TaNi4Ga [C2/m]; r²SCAN (remark: metallic, and in good metals electrons carry most of the heat); Pugh's ductility index (B/G): 2.80; longitudinal wave velocity: 5.33 km/s; transverse sound velocity: 2.62 km/s; mean sound speed: 2.94 km/s; Debye temperature (ΘD): 382 K; minimum lattice thermal conductivity: 1.1 W m-1 K-1
TiNb11 [Cmmm]; r²SCAN; Drude plasma frequency: 6.09 eV; root mean square (RMS) electron velocity on the Fermi surface: 4.11 ×10⁵ m/s; ρλ: 5.94 ×10⁻¹⁶ Ω m²; smallest principal plasma frequency: 5.45 eV; largest principal plasma frequency: 7.06 eV; ρ × λ (best axis): 4.45 ×10⁻¹⁶ Ω m²
Ca2AgAu4Si3 [P-4m2]; r²SCAN; DOS(EF) (with SOC): 0.34 per eV per atom
TiVMnN [I4mm]; r²SCAN; Ti-3d N(EF) per eV per Ti atom: 0.74; V-3d N(EF) per eV per V atom: 0.43; Mn-3d N(EF) per eV per Mn atom: 0.41; N-2p N(EF) per eV per N atom: 0.10